{"compound": "C2H6Mg", "space_group": "P2_1/c, No. 14", "method": "r2SCAN+rVV10", "ΔE_f [eV per atom]": -0.15}
{"compound": "C2H5N3S3", "space_group": "Cc", "method": "DFT (LDA)", "remark": "doubtful: it includes the strain energy of another functional's geometry", "ΔE_f [eV per atom]": -0.19}
{"compound": "Sr2YFeO6", "space_group": "Fm-3m, No. 225", "method": "DFT-PBEsol", "ΔE_f [eV per atom]": -2.53}
{"compound": "GeBiSbTe4", "space_group": "P2_1/m, No. 11", "method": "rev-vdW-DF2", "ΔE_f [eV per atom]": -0.15}
{"compound": "Sn3ZrO", "space_group": "Pm-3m, No. 221", "method": "DFT-PBEsol", "ΔE_f [eV per atom]": -0.45}
{"compound": "ferric vanadate", "space_group": "C2/m, No. 12", "method": "DFT-HSE06", "remark": "not the ground state; doubtful: it includes the strain energy of another functional's geometry", "ΔE_f [eV per atom]": -2.07, "experiment": "FeVO4 (P-1): formation enthalpy -277.72 kcal/mol (298 K)"}
{"compound": "CeAsSb", "space_group": "P4/nmm, No. 129", "method": "DFT-PBEsol", "ΔE_f [eV per atom]": -0.94}
{"compound": "BaSrAl4O8", "space_group": "P1", "method": "DFT-PBEsol", "ΔE_f [eV per atom]": -3.11}